DFT results

Within GGA-PBEsol, the (001) surface of Ta3Nb8 (space group C2/m) (12.4 Å film) is found to have a surface energy of 2.76 J/m^2.
Within BEEF-vdW, the (100) face of Co2NiAgAl4 (space group Cmmm) (15.1-Å-thick slab) (remark: doubtful: it includes the strain energy of another functional's geometry) is found to have a surface energy of 1.80 J/m^2.
The (110) surface of VPtGa (space group I4mm) (5.9 Å film) was studied in GGA-PBEsol, where its surface energy equals 2.01 J/m^2.
The (0001) surface of Pt7Pd2 (space group P-31m) (13.5 Å film) was studied in MS-PBEl (remark: doubtful: it includes the strain energy of another functional's geometry), where its surface energy equals 1.65 J/m^2.
Within PET-OMat-S (machine-learned potential), the (10-10) face of BaTlSb (space group P63mc) (16.7-Å-thick slab) is found to have a surface energy of 0.54 J/m^2.
Within GGA-PBEsol, the (100) surface of Tl2ZnSiTe4 (space group I-42m) (12.5 Å film) is found to have a surface energy of 0.20 J/m^2.
Within GGA-PBEsol, the (100) face of MgHg2Zn2Se5 (space group I-4m2) (8.3-Å-thick slab) is found to have a surface energy of 0.31 J/m^2.
The (100) face of SrCo2Ga5 (space group Immm) (7.9-Å-thick slab) was studied in GGA-PBEsol, where its surface energy equals 1.31 J/m^2.
Within SevenNet-l3i5 (machine-learned potential), the (010) face of HfZrVN3 (space group Imm2) (4.4-Å-thick slab) is found to have a surface energy of 1.17 J/m^2.
Within GGA-PBEsol, the (101) face of Fe2PtPdNi2 (space group P4/mmm) (7.7-Å-thick slab) is found to have a surface energy of 2.31 J/m^2.
The (010) surface of Ba6PN2 (space group C2/m) (8.2 Å film) was studied in HSE06 hybrid DFT (remark: doubtful: it includes the strain energy of another functional's geometry), where its surface energy equals 0.22 J/m^2.
The (100) face of TaAsO5 (space group P4/n) (16.6-Å-thick slab) was studied in OFR2 (remark: doubtful: it includes the strain energy of another functional's geometry), where its surface energy equals 1.22 J/m^2.
Within rev-vdW-DF2, the (010) face of Nb2W2Mo (space group Fmm2) (9.0-Å-thick slab) (remark: doubtful: it includes the strain energy of another functional's geometry) is found to have a surface energy of 3.02 J/m^2.
Within r2SCAN+SOC, the (10-10) face of PdTl2F6 (space group P-3m1) (10.2-Å-thick slab) is found to have a surface energy of 0.19 J/m^2.
Within HSE06 hybrid DFT, the (100) face of Mg3Y2Co2 (space group Cmmm) (7.4-Å-thick slab) (remark: doubtful: it includes the strain energy of another functional's geometry) is found to have a surface energy of 1.18 J/m^2.
The (010) face of MoInO4 (space group Cmmm) (10.2-Å-thick slab) was studied in PET-OMat-S (machine-learned potential), where its surface energy equals 0.58 J/m^2.
Within SevenNet-0 (machine-learned potential), the (11-20) face of Cs2K2CdP2 (space group R-3m) (11.5-Å-thick slab) is found to have a surface energy of 0.18 J/m^2.
The (110) face of Hf4ZrRh (space group P4/mmm) (6.8-Å-thick slab) was studied in GGA-PBEsol, where its surface energy equals 1.81 J/m^2.
Within PET-MAD-S 1.6 (machine-learned potential), the (100) surface of Zr2RuGe2 (space group P4/mbm) (6.4 Å film) is found to have a surface energy of 2.06 J/m^2.
The (11-20) face of Sc2HfIr2 (space group P-3m1) (6.7-Å-thick slab) was studied in PET-OMAD-S (machine-learned potential), where its surface energy equals 1.75 J/m^2.
Within GGA-PBEsol, the (101) surface of LaCu2Zn4 (space group I4/mmm) (12.1 Å film) is found to have a surface energy of 1.49 J/m^2.
Within BEEF-vdW, the (100) face of Ir3Co (space group Imm2) (6.7-Å-thick slab) (remark: doubtful: it includes the strain energy of another functional's geometry) is found to have a surface energy of 2.94 J/m^2.
The (100) face of BaPd2P4 (space group I4/mmm) (13.6-Å-thick slab) was studied in PET-OMat-S (machine-learned potential), where its surface energy equals 0.49 J/m^2.
The (101) surface of Ti4SiBi2 (space group I4/mcm) (11.1 Å film) was studied in optB88-vdW (remark: doubtful: it includes the strain energy of another functional's geometry), where its surface energy equals 1.55 J/m^2.
Within HISS, the (001) face of ordered Hf0.6Ti0.4N (space group I4/mmm) (11.0-Å-thick slab) (remark: doubtful: it includes the strain energy of another functional's geometry) is found to have a surface energy of 1.30 J/m^2.
The (11-20) surface of RbTlS (space group P3m1) (8.6 Å film) was studied in r2SCAN+D3(BJ)-ATM, where its surface energy equals 0.29 J/m^2.
The (100) face of YPd3Au4 (space group Immm) (9.9-Å-thick slab) was studied in PET-OMAD-S (machine-learned potential), where its surface energy equals 1.49 J/m^2.
The (001) face of CaGeO3 (calcium metagermanate) (space group C2/c) (8.0-Å-thick slab) was studied in r2SCAN meta-GGA, where its surface energy equals 1.09 J/m^2.
Within r2SCAN+D3(BJ), the (100) surface of Ca2AsH (space group P4/nmm) (10.9 Å film) is found to have a surface energy of 0.84 J/m^2.
Within GGA-PBEsol, the (110) surface of W5Ag2 (space group C2/m) (8.7 Å film) is found to have a surface energy of 2.86 J/m^2.
Within r2SCAN meta-GGA, the (110) face of Zr3Ti2Zn (space group P4/mmm) (8.6-Å-thick slab) is found to have a surface energy of 1.62 J/m^2.
The (110) face of TaMo8 (space group I4/mmm) (20.0-Å-thick slab) was studied in PET-MAD-S 1.6 (machine-learned potential), where its surface energy equals 2.97 J/m^2.